{"compound": "M'-type TaYO4", "system": "(010) surface plane, 16.6 Å slab", "method": "HSE06@PBE", "electron affinity [eV]": 2.73}
{"compound": "SbPO4", "space_group": "P21/m", "system": "sheet, 2 layers", "method": "PBE+D3(BJ)", "electron affinity [eV]": 2.43}
{"compound": "Mg2Pt3O8", "space_group": "R-3m", "system": "(0001) surface, 4.8 Å film", "method": "DFT (PBE)", "electron affinity [eV]": 2.87}
{"compound": "SnCdPSb", "space_group": "R3m", "system": "(11-20) surface plane, 6.6 Å slab", "method": "PBE+D3", "electron affinity [eV]": 4.95}
{"compound": "ZnMnBr4", "space_group": "P2/m", "system": "two-dimensional structure, 1-layer slab", "method": "rev-vdW-DF2", "electron affinity [eV]": 4.75}
{"compound": "ordered Sn0.25Si0.75", "space_group": "P3m1", "system": "(11-20) surface plane, H-terminated 6.0 Å slab", "method": "HSEsol", "electron affinity [eV]": 2.86}
{"compound": "rhombohedral Bi2Se3", "space_group": "R-3m", "system": "two-dimensional structure, 2 ML", "method": "HSE06@PBE", "electron affinity [eV]": 4.94}
{"compound": "ordered Cd0.5Hg0.5Te", "space_group": "R3m", "system": "(11-20) surface plane, 7.1 Å slab", "method": "DFT (PBE)", "electron affinity [eV]": 4.09}
{"compound": "PtSiSe2TeS", "space_group": "Cm", "system": "two-dimensional structure, 2 ML", "method": "PBE+D3(BJ)", "remark": "doubtful", "electron affinity [eV]": 5.25}
{"compound": "CuAuCs2O2", "space_group": "C2/m", "system": "(010) surface plane, 5.8 Å slab", "method": "DFT (PBEsol)", "electron affinity [eV]": 1.18}
{"compound": "SrF2", "space_group": "Pnma", "system": "(001) surface, 7.4 Å film", "method": "DFT (PBEsol)", "electron affinity [eV]": 1.15}
{"compound": "SnGe2SeTe2", "space_group": "Cm", "system": "(010) surface plane, 6.3 Å slab", "method": "HSE06@PBE", "electron affinity [eV]": 4.05}